| formula | symmetry | method | result |
|---|---|---|---|
| C26H22Bi2Br6S4 | P-1, No. 2 | r2SCAN+rVV10 | electron mass within layers 0.99 m_e; electron density of states mass 2.6 m_e; effective density of conduction states at 300 K 1e+20 per cm³; distance to the next conduction band 0.17 eV; hole mass 7.2 m_e; hole mass within layers 4.8 m_e |
| AuF6Zr | P-1, No. 2 | r2SCAN+rVV10 | electron mass within layers 22 m_e; electron density of states mass 23 m_e; effective density of conduction states at 300 K 2.7e+21 per cm³; distance to the next conduction band of its spin 2.40 eV; hole mass 38 m_e; hole mass within layers 28 m_e |
| Cu(IO3)2·2H2O | P21/c | r2SCAN+rVV10 | electron mass within layers 47 m_e; electron density of states mass 13 m_e; effective density of conduction states at 300 K 1.1e+21 per cm³; distance to the next conduction band of its spin 1.63 eV; hole density of states mass 21 m_e; effective density of valence states at 300 K 2.4e+21 per cm³ |
| I4InTi | C2/m, No. 12 | r2SCAN+U+rVV10 | electron mass within layers 3.0 m_e; electron density of states mass 7.4 m_e; effective density of conduction states at 300 K 5e+20 per cm³; distance to the next conduction band of its spin 0.08 eV; hole mass 0.44 m_e; hole mass within layers 0.32 m_e |
| Sn2O(C4O4)·H2O | C2/m, No. 12 | r2SCAN+rVV10 | electron mass within layers 3.3 m_e; electron density of states mass 7.6 m_e; effective density of conduction states at 300 K 5.3e+20 per cm³; distance to the next conduction band 0.00 eV; hole mass 0.83 m_e; hole mass within layers 0.72 m_e |
| C10H10O5Pb | P-1, No. 2 | r2SCAN+rVV10 | electron mass within layers 1.6 m_e; electron density of states mass 1.7 m_e; effective density of conduction states at 300 K 5.5e+19 per cm³; distance to the next conduction band 0.25 eV; hole mass 2.1 m_e; hole mass within layers 2.0 m_e |
| Br3HgLi | Cmc21, No. 36 | r2SCAN+rVV10 | electron mass within layers 0.40 m_e; electron density of states mass 0.47 m_e; effective density of conduction states at 300 K 8e+18 per cm³; distance to the next conduction band 0.84 eV; hole mass 1.9 m_e; hole mass within layers 1.7 m_e |
| HSe2Y | Pmn21, No. 31 | r2SCAN+rVV10 | electron mass within layers 0.71 m_e; electron density of states mass 1.8 m_e; effective density of conduction states at 300 K 6e+19 per cm³; distance to the next conduction band 0.00 eV; hole mass 0.92 m_e; hole mass within layers 1.3 m_e |